Relaxed structures from a DFT study of interstitial H in amorphous In-Sn oxide (In:Sn = 5:1)

They can include metastable forms and reference structures, such as a clean host or a free molecule. Learned potentials proposed many of the starting structures, and made any amorphous part.

A periodic cell (HIn50O95Sn10, charge -1), relaxed in HSE06:
156
Lattice="12.5885 0 0 0 12.5885 0 0 0 12.5885" pbc="T T T"
In 7.801 7.596 0.044
O 3.362 8.051 0.024
O 8.661 5.603 0.116
In 4.365 6.11 0.231
Sn 10.643 5.857 0.329
In 1.342 7.062 0.263
O 2.302 2.602 0.471
In 0.248 3.325 0.529
O 10.664 3.691 0.516
In 6.919 4.412 0.475
O 6.277 6.415 0.924
O 0.909 9.266 0.858
O 3.694 11.595 0.938
In 11.297 9.159 1.034
In 4.35 9.539 1.036
O 6.794 0.13 1.093
O 4.617 4.021 1.059
O 10.174 11.037 1.12
O 12.155 7.008 1.403
In 1.859 0.487 1.475
In 8.007 10.737 1.521
O 2.671 6.011 1.609
O 9.442 1.545 1.753
O 12.544 1.533 1.764
In 11.029 0.144 1.909
O 8.27 8.524 1.996
O 5.954 10.128 2.247
In 2.922 3.729 2.258
In 9.712 3.597 2.442
O 10.283 5.677 2.426
In 5.117 12.145 2.36
O 7.6 3.759 2.488
O 0.629 4.209 2.458
In 7.564 1.325 2.738
O 1.222 11.62 2.819
O 3.457 8.893 2.91
In 1.279 9.511 2.923
O 2.385 1.799 3.111
In 6.511 8.168 3.154
O 11.44 9.112 3.152
In 12.421 5.977 3.332
O 7.871 11.784 3.304
O 5.58 1.244 3.456
In 9.784 7.605 3.509
O 5.372 6.511 3.562
In 3.27 6.736 3.553
In 0.406 2.538 3.787
O 1.213 7.449 3.892
O 10.928 12.171 3.872
O 10.848 2.817 3.972
In 6.963 5.067 4.002
O 3.198 4.65 4.069
O 7.913 6.88 4.327
O 3.995 11.751 4.292
In 1.956 12.298 4.733
O 8.083 1.651 4.755
O 9.176 9.109 4.843
O 10.954 6.313 4.906
O 6.117 9.254 4.941
In 4.029 9.701 4.908
O 1.848 10.108 4.941
In 10.91 10.421 5.027
In 9.985 0.902 5.13
O 0.45 1.01 5.121
In 7.638 10.772 5.079
O 0.248 4.237 5.32
In 5.114 0.633 5.406
O 8.636 4.259 5.357
O 5.992 4.085 5.49
In 4.01 3.569 5.596
O 3.377 7.673 5.557
In 10.683 4.125 5.684
In 1.303 8.374 5.931
O 9.292 11.661 5.946
O 3.391 1.677 6.017
In 7.951 7.788 6.223
O 11.836 8.927 6.204
Sn 7.533 2.832 6.317
O 6.225 11.784 6.413
O 10.732 2.121 6.659
O 11.672 11.581 6.837
In 11.143 7.068 6.917
O 5.785 2.017 6.973
O 3.066 4.855 6.971
O 0.699 6.625 6.972
In 4.327 6.615 7.03
In 0.031 0.904 7.135
Sn 1.059 4.588 7.125
O 7.92 9.649 7.109
O 3.984 10.007 7.076
O 1.906 12.356 7.18
O 6.155 7.556 7.365
O 8.219 1.151 7.51
O 1.242 2.688 7.648
O 9.172 6.795 7.621
In 5.948 9.907 7.632
O 11.126 4.892 7.687
O 1.461 9.358 7.987
In 8.987 11.321 7.972
O 8.138 3.719 8.058
In 2.991 1.627 8.236
In 6.31 0.44 8.328
In 12.022 10.191 8.284
Sn 2.731 10.976 8.324
O 5.229 5.238 8.502
In 9.872 1.791 8.606
O 4.228 12.449 8.662
O 3.13 7.072 8.796
O 11.651 8.105 8.827
Sn 9.372 5.137 8.903
O 11.87 1.175 9.034
In 1.013 7.376 9.002
O 7.139 11.188 9.078
H 9.744 12.562 9.11
O 1.164 5.165 9.154
O 10.08 10.233 9.427
In 6.465 3.759 9.493
In 6.476 7.039 9.451
O 5.482 9.077 9.542
Sn 3.526 5.225 9.648
O 3.67 3.207 9.687
O 0.465 11.322 9.762
O 6.461 1.74 9.914
O 7.696 5.455 9.923
O 10.092 3.357 10
O 2.259 0.869 10.066
In 12.08 4.375 10.213
O 10.577 6.025 10.283
O 3.002 10.413 10.335
In 10.193 8.269 10.372
O 7.961 8.229 10.51
In 3.706 8.407 10.549
Sn 0.34 0.693 10.654
O 4.816 6.639 10.729
Sn 6.749 10.091 10.816
O 1.415 8.065 10.915
O 0.19 2.676 11.165
O 8.621 0.445 11.262
O 5.599 4.16 11.343
O 5.695 11.752 11.266
In 3.624 12.32 11.256
In 10.023 11.398 11.385
In 0.962 10.172 11.472
O 2.891 5.026 11.551
O 11.47 9.786 11.591
Sn 6.693 0.915 11.773
Sn 3.875 3.176 11.846
O 11.237 0.492 11.869
In 9.685 2.104 12.024
O 4.661 1.383 12.097
O 12.505 5.329 12.107
O 8.284 10.373 12.055
O 1.408 12.215 12.177
O 5.935 8.974 12.283
O 7.659 2.605 12.407
O 10.056 7.784 12.485

A periodic cell (HIn50O95Sn10, charge -1), relaxed in r2SCAN:
156
Lattice="12.5885 0 0 0 12.5885 0 0 0 12.5885" pbc="T T T"
In 7.761 7.596 0.011
O 3.354 7.875 0.134
Sn 10.621 5.851 0.189
In 1.353 6.984 0.223
In 4.409 6.091 0.327
In 6.973 4.37 0.403
O 2.32 2.612 0.516
In 0.257 3.338 0.513
O 10.675 3.718 0.514
O 0.864 9.239 0.883
In 4.158 9.678 0.888
O 6.354 6.351 1.027
In 11.253 9.137 1.007
O 6.837 0.167 1.085
O 4.659 4.019 1.123
O 10.144 11.035 1.106
O 3.648 11.867 1.139
O 12.105 6.995 1.296
In 1.898 0.568 1.527
In 7.964 10.774 1.475
O 2.589 5.902 1.642
In 11.122 0.131 1.85
O 9.479 1.549 1.775
O 12.563 1.616 1.799
O 8.22 8.584 1.938
O 5.846 10.179 2.106
In 2.883 3.777 2.281
O 10.207 5.712 2.351
In 9.722 3.621 2.459
O 7.583 3.713 2.454
O 0.552 4.246 2.471
In 5.173 12.203 2.483
In 7.606 1.34 2.8
O 3.367 8.98 2.842
O 1.048 11.692 2.777
In 1.199 9.565 2.911
In 6.396 8.263 3.019
O 11.401 9.074 3.119
O 2.377 1.843 3.234
In 12.336 6.039 3.252
O 7.792 11.784 3.302
O 5.199 6.622 3.409
In 9.669 7.558 3.408
In 3.126 6.798 3.511
O 5.648 1.288 3.624
In 6.693 5.164 3.67
In 0.378 2.594 3.812
O 10.923 12.145 3.813
O 1.114 7.492 3.87
O 10.819 2.829 4.018
O 3.142 4.712 4.087
O 7.766 6.869 4.165
O 3.956 11.821 4.336
In 1.893 12.368 4.649
O 8.19 1.69 4.849
O 9.146 9.029 4.789
In 3.98 9.724 4.815
O 10.917 6.302 4.884
O 6.087 9.272 4.854
O 1.764 10.153 4.889
In 10.922 10.351 4.903
In 10.086 0.873 5.144
In 7.69 10.711 5.053
O 0.371 1.069 5.176
O 8.661 4.471 5.29
O 0.236 4.183 5.391
O 5.939 4.228 5.359
In 3.971 3.587 5.538
O 3.306 7.671 5.507
In 5.082 0.584 5.59
In 10.677 4.162 5.709
In 1.267 8.407 5.92
O 9.428 11.561 5.915
O 3.388 1.748 6.128
Sn 7.51 3.099 6.122
In 7.909 7.644 6.115
O 11.78 8.963 6.197
O 6.365 11.744 6.405
O 10.664 2.152 6.732
O 11.955 11.621 6.817
In 11.107 7.106 6.888
O 4.023 9.971 6.914
H 0.938 11.655 6.866
O 6.035 2.058 6.962
O 3.041 4.816 6.995
O 0.649 6.625 6.962
In 4.261 6.616 6.987
O 1.84 12.122 6.993
O 7.939 9.5 7.052
In 12.524 1.088 7.205
Sn 1.033 4.604 7.168
O 6.129 7.504 7.288
In 5.949 9.809 7.549
O 9.151 6.705 7.574
O 11.19 4.867 7.771
O 8.487 0.572 7.944
O 1.17 2.695 7.85
O 1.407 9.299 7.917
In 8.937 11.144 7.922
O 8.283 3.522 8.013
O 4.324 0.058 8.174
In 6.416 0.381 8.341
In 3.068 1.759 8.316
In 12.053 10.22 8.329
Sn 2.92 10.928 8.348
O 5.214 5.232 8.473
In 9.78 1.876 8.71
O 3.145 7.099 8.786
O 11.574 8.13 8.822
Sn 9.405 5.121 8.927
In 1.005 7.429 8.971
O 7.085 11.03 9.045
O 11.647 0.943 9.123
O 1.228 5.204 9.182
In 6.4 3.714 9.421
In 6.441 7.012 9.403
O 10.127 10.417 9.416
O 5.405 9.021 9.499
O 3.724 3.241 9.718
Sn 3.513 5.269 9.68
O 7.662 5.385 9.813
O 6.452 1.73 9.891
O 0.505 11.284 9.862
O 2.311 0.789 10.025
O 10.131 3.406 10.083
In 12.138 4.368 10.175
O 10.583 6.043 10.357
O 7.957 8.216 10.438
In 10.168 8.319 10.377
In 3.691 8.396 10.628
Sn 0.351 0.653 10.679
O 4.828 6.607 10.761
Sn 6.685 10.048 10.791
O 1.433 8.061 10.896
O 8.702 0.489 11.062
O 0.236 2.644 11.122
O 5.685 11.774 11.215
O 5.639 4.146 11.343
In 10.033 11.42 11.424
In 3.575 12.325 11.449
O 3.203 10.247 11.538
O 2.898 5.01 11.6
O 11.458 9.771 11.564
In 1.015 10.173 11.579
Sn 6.73 0.895 11.739
Sn 3.911 3.194 11.893
O 11.261 0.498 12.011
O 8.244 10.41 11.999
O 4.704 1.406 12.106
In 9.733 2.092 12.063
O 12.56 5.291 12.064
O 1.371 12.306 12.235
O 5.907 8.898 12.257
O 7.714 2.564 12.365
O 9.976 7.805 12.475
O 8.641 5.585 12.558

A periodic cell (HIn50O95Sn10, charge -1), relaxed in HSE06:
156
Lattice="12.5885 0 0 0 12.5885 0 0 0 12.5885" pbc="T T T"
In 7.77 7.59 0.008
O 3.355 7.885 0.139
Sn 10.61 5.833 0.235
In 1.349 6.988 0.219
In 4.4 6.101 0.328
In 6.979 4.372 0.373
O 2.297 2.635 0.494
In 0.223 3.315 0.521
O 10.646 3.688 0.532
O 6.356 6.325 0.949
O 0.837 9.244 0.896
In 4.182 9.686 0.886
In 11.238 9.123 1.012
O 6.802 0.17 1.117
O 4.629 4.031 1.098
O 10.146 11.039 1.109
O 3.64 11.877 1.151
O 12.117 6.98 1.297
In 1.885 0.575 1.531
In 7.95 10.77 1.475
O 2.577 5.926 1.641
O 9.454 1.54 1.796
O 12.546 1.586 1.799
In 11.079 0.136 1.869
O 8.194 8.565 1.934
O 5.845 10.207 2.129
In 2.86 3.8 2.255
O 10.192 5.702 2.344
O 7.571 3.739 2.439
In 9.695 3.609 2.483
O 0.541 4.246 2.467
In 5.13 12.211 2.507
In 7.61 1.282 2.83
O 3.396 8.993 2.844
O 1.099 11.669 2.781
In 1.268 9.558 2.89
In 6.407 8.296 3.042
O 11.305 9.01 3.101
O 2.371 1.885 3.185
In 12.348 6.056 3.235
O 5.21 6.649 3.323
O 7.894 11.748 3.306
In 9.646 7.532 3.425
In 3.143 6.807 3.508
In 6.675 5.178 3.641
O 5.683 1.217 3.684
In 0.394 2.589 3.809
O 10.971 12.118 3.832
O 1.129 7.507 3.85
O 10.847 2.821 3.995
O 3.201 4.728 4.047
O 7.743 6.861 4.189
O 3.937 11.825 4.381
In 1.867 12.303 4.664
O 8.241 1.676 4.841
O 9.101 9.012 4.796
In 3.987 9.726 4.837
O 10.942 6.295 4.854
O 6.087 9.287 4.857
O 1.775 10.121 4.879
In 10.874 10.298 4.864
In 10.111 0.833 5.149
In 7.685 10.726 5.071
O 0.421 1.068 5.171
O 8.701 4.432 5.235
O 5.965 4.21 5.32
O 0.26 4.17 5.398
In 3.983 3.642 5.538
O 3.312 7.673 5.505
In 5.051 0.577 5.665
In 10.706 4.152 5.677
In 1.255 8.406 5.921
O 9.447 11.535 5.934
Sn 7.538 3.098 6.082
In 7.883 7.662 6.127
O 11.772 8.952 6.15
O 3.428 1.825 6.155
O 6.386 11.747 6.419
O 10.702 2.127 6.694
In 11.112 7.106 6.862
O 4.044 9.962 6.923
O 11.993 11.631 6.86
H 0.959 11.656 6.899
O 6.108 2.055 6.953
O 3.028 4.869 6.963
O 0.641 6.629 6.959
In 4.23 6.661 7.03
O 1.87 12.104 6.987
O 7.921 9.506 7.072
In 12.565 1.091 7.194
Sn 1.034 4.612 7.173
O 6.114 7.504 7.315
O 9.16 6.705 7.518
In 5.953 9.834 7.586
O 11.172 4.864 7.707
O 1.197 2.704 7.826
O 1.39 9.282 7.909
In 8.937 11.129 7.942
O 8.536 0.55 8.021
O 8.317 3.527 7.964
O 4.368 0.108 8.104
In 3.076 1.768 8.327
In 6.456 0.406 8.351
In 12.065 10.235 8.354
Sn 2.951 10.93 8.363
O 5.191 5.219 8.483
In 9.838 1.909 8.65
O 3.123 7.09 8.818
O 11.566 8.153 8.805
Sn 9.413 5.127 8.873
In 0.984 7.434 8.973
O 11.691 0.993 9.103
O 7.079 11.038 9.069
O 1.179 5.211 9.175
In 6.416 3.719 9.415
In 6.439 7.021 9.421
O 10.122 10.412 9.432
O 5.41 9.028 9.527
O 3.667 3.257 9.738
Sn 3.532 5.281 9.705
O 7.664 5.388 9.74
O 6.465 1.744 9.903
O 0.445 11.291 9.918
O 2.304 0.77 10.009
O 10.131 3.414 10.046
In 12.115 4.373 10.192
O 10.576 6.052 10.277
In 10.177 8.299 10.381
O 7.955 8.208 10.458
In 3.681 8.414 10.643
Sn 0.344 0.663 10.679
O 4.826 6.628 10.758
Sn 6.68 10.06 10.812
O 1.423 8.063 10.903
O 0.215 2.647 11.132
O 8.658 0.449 11.162
O 5.674 11.778 11.235
O 5.625 4.143 11.322
In 10.026 11.405 11.44
In 3.554 12.323 11.452
O 2.899 5.038 11.601
O 11.44 9.75 11.582
In 1 10.18 11.596
O 3.185 10.249 11.575
Sn 6.705 0.897 11.763
Sn 3.896 3.205 11.89
O 11.239 0.501 11.976
O 8.239 10.386 12.019
O 4.679 1.413 12.078
In 9.705 2.072 12.069
O 12.503 5.28 12.075
O 1.371 12.329 12.237
O 5.905 8.922 12.276
O 7.696 2.562 12.369
O 8.652 5.577 12.524
O 9.988 7.776 12.477
